DFT results

the mean of r²SCAN and BEEF-vdW predicts that an oxygen adlayer on a Ti(0001) slab strained by +1% has a O adsorption energy at 1/4 ML of -6.10 eV, a O adsorption energy from 1/4 to 1/2 ML of -5.80 eV, a O adsorption energy from 1/2 to 1 ML of -5.03 eV, a change in work function at 1/4 ML of -0.19 eV, a upright O vibration at 1/4 ML of 459 cm⁻¹ and an energy of swapping the top two layers under oxygen of 0.00 eV/atom.

the mean of r²SCAN and BEEF-vdW gives an oxygen adlayer on a Co(0001) slab strained by +3% a O adsorption energy at 1/4 ML of -2.72 eV, a O adsorption energy from 1/4 to 1/2 ML of -1.93 eV, a O adsorption energy from 1/2 to 1 ML of -1.11 eV, a change in work function at 1/4 ML of 0.60 eV, a upright O vibration at 1/4 ML of 470 cm⁻¹ and an energy of swapping the top two layers under oxygen of 0.00 eV/atom.

RPA (VASP, k points: 12) gives atomic oxygen on the Pt monolayer supported on Ir/Ru(0001) at a strain of +3.5% a O adsorption energy at 1/4 ML of -0.86 eV and a O adsorption energy from 1/4 to 1/2 ML of -0.41 eV.

r²SCAN (VASP, free layers: 2, k points: 12, layers: 4) predicts that oxygen on Os(0001) at +3% strain has a O adsorption energy at 1/4 ML of -2.88 eV, a O adsorption energy from 1/4 to 1/2 ML of -2.29 eV and a O adsorption energy from 1/2 to 1 ML of -1.80 eV.

BEEF-vdW (VASP, free layers: 2, k points: 12, layers: 4) gives O adsorbed on monolayer Cu on Ru/Rh(111) a O adsorption energy at 1/4 ML of -1.80 eV.

the mean of r²SCAN and BEEF-vdW gives atomic oxygen on an Ir monolayer on Ru/Ir(111) a O adsorption energy at 1/4 ML of -1.46 eV, a upright O vibration at 1/4 ML of 496 cm⁻¹ and an energy of swapping the top two layers under oxygen of -0.19 eV/atom.

r²SCAN (VASP, free layers: 3, k points: 12, layers: 6, spin orbit: False) gives an O adlayer on a monolayer Pt film on Os(0001) under an imposed strain of +4.5% a O adsorption energy at 1/4 ML of -0.97 eV and a upright O vibration at 1/4 ML of 421 cm⁻¹.

the mean of r²SCAN and BEEF-vdW gives oxygen on Tc(0001) at -1% strain a O adsorption energy at 1/4 ML of -3.54 eV, a upright O vibration at 1/4 ML of 512 cm⁻¹ and an energy of swapping the top two layers under oxygen of 0.00 eV/atom.

HSE06 (VASP, free layers: 2, k points: 12, layers: 4) predicts that oxygen on Ag(111) at -4% strain has a O adsorption energy at 1/4 ML of 0.34 eV and a change in work function at 1/4 ML of 1.75 eV.

RPA (VASP, free layers: 2, k points: 12, layers: 4) gives oxygen on two atomic layers of rhenium supported on the (111) face of aluminum a O adsorption energy at 1/4 ML of -3.71 eV.

PET-MAD (a learned potential) gives O adsorbed on monolayer Al on Os/Ir(111) a O adsorption energy at 1/4 ML of -5.42 eV, a O adsorption energy from 1/4 to 1/2 ML of -5.43 eV, a O adsorption energy from 1/2 to 1 ML of -6.07 eV and a upright O vibration at 1/4 ML of 486 cm⁻¹.

r²SCAN (VASP) gives O/Ni/Cu/Ni(111) at +4.8% strain a O adsorption energy at 1/4 ML of -2.86 eV and a upright O vibration at 1/4 ML of 458 cm⁻¹.